DFT results

Crystal	Space group	System	Functional	Remark	Result
NaMgAs	P4/nmm	-	HSE06+SOC	-	a-axis Seebeck coefficient αa (undoped, T = 900 K) -588 μV/K; c-axis Seebeck coefficient αc (undoped, T = 900 K) -860 μV/K
RhSb3S8	R-3m	at 600 kelvin	r2SCAN+rVV10	metallic, and in good metals electrons carry most of the heat; the lattice part leaves out scattering by electrons, so may be too high	phononic part of the thermal conductivity 2.9 W m-1 K-1; lattice thermal conductivity κl in the absence of isotopic disorder 2.9 W m-1 K-1; polycrystalline lattice thermal conductivity (100 nm grain size) 2.2 W m-1 K-1; lattice thermal diffusivity 1.6 mm²/s; ρc_v 1.84 MJ/(m³ K); heat-capacity-weighted anharmonic phonon linewidth as a percentage of frequency 3.9
BiSb3Se6	P21/m	at 300 K	r2SCAN+rVV10	-	median free path of the heat carriers 3.6 nm; median group velocity vg of the heat carriers 1.2 km/s; median τ of heat-carrying phonons 3.0 ps
Y6NiSi2S14	P3	-	DFT-r2SCAN	-	phonon cutoff frequency 577 cm-1; ωLO,max at Γ 575 cm-1; average phonon frequency 228 cm-1; Debye temperature θD from the average phonon frequency 438 K; largest phonon band gap 96 cm-1; zero-point vibrational energy 42.5 meV/atom
ZnAu2F8	P21/c	electrons	r2SCAN+SOC	-	thermopower at 300 K for a doping level of 1e+18 cm⁻³ -668 μV/K; thermopower at 300 K for a doping level of 1e+19 cm⁻³ -471 μV/K; thermopower at 300 K for a doping level of 1e+20 cm⁻³ -278 μV/K; thermopower at 300 K for a doping level of 1e+21 cm⁻³ -106 μV/K
YSe2 (yttrium diselenide)	P21/c	-	r2SCAN+SOC	The undoped crystal's own electrons and holes change the coefficient by 10 μV/K or more up to 10¹⁹ per cm³ at 600 K and up to 10¹⁹ at 900 K, and the second set's often at heavier doping and lower temperature too. Those values hang on the gap, and on giving electrons and holes the same relaxation time. r2SCAN usually makes a gap too narrow. HSE06 gives these bands a gap of 0.54 eV	undoped σ/τ along the least conducting axis at 300 K 0.0056 ×10¹⁸ per Ω m s; undoped σ/τ along the least conducting axis at 600 K 0.17 ×10¹⁸ per Ω m s; undoped σ/τ along the least conducting axis at 900 K 0.60 ×10¹⁸ per Ω m s
SrMgCr2O8	P-3m1	electrons	HSE06+SOC	The electrons are so heavy that they may hop rather than move in bands, which the calculation assumes	peak thermoelectric power factor per relaxation time at 300 K 18 ×10¹⁰ W/(m K² s); peak thermoelectric power factor per relaxation time at 600 K 18 ×10¹⁰ W/(m K² s); peak thermoelectric power factor per relaxation time at 900 K 16 ×10¹⁰ W/(m K² s)
YbHCl	P4/nmm	-	DFT-r2SCAN	-	1D u_rms(Yb) at 0 K 0.036 Å; 1D u_rms(H) at 0 K 0.133 Å; 1D u_rms(Cl) at 0 K 0.055 Å
CeHf3O8	P1	holes	HSE06+SOC	-	thermopower at 600 K for a doping level of 1e+18 cm⁻³ 758 μV/K; thermopower at 600 K for a doping level of 1e+19 cm⁻³ 560 μV/K; thermopower at 600 K for a doping level of 1e+20 cm⁻³ 364 μV/K; thermopower at 600 K for a doping level of 1e+21 cm⁻³ 185 μV/K
BaIr2B2	I4/mmm	-	DFT-r2SCAN	-	ρa(300 K) 24 μΩ-cm; resistivity ρc at T = 300 K 44 μΩ-cm
Ca3(BO3)P	P63/mmc	holes	r2SCAN+SOC	-	thermopower at 600 K for a doping level of 1e+18 cm⁻³ 805 μV/K; thermopower at 600 K for a doping level of 1e+19 cm⁻³ 606 μV/K; thermopower at 600 K for a doping level of 1e+20 cm⁻³ 408 μV/K; thermopower at 600 K for a doping level of 1e+21 cm⁻³ 209 μV/K
Nd5Sb3	P63/mcm	-	DFT-r2SCAN	-	ΔSC (no 4f moments) 0.055 meV; superconducting penetration depth λL (4f moments omitted) 85 nm; SC coherence length (4f electrons treated as nonmagnetic) 860 nm; electronic specific heat coefficient γ including electron-phonon enhancement 24 mJ/(K² mol of formula units); N_↑(EF) + N_↓(EF) 0.88 per eV per atom; plasma frequency 2.8 eV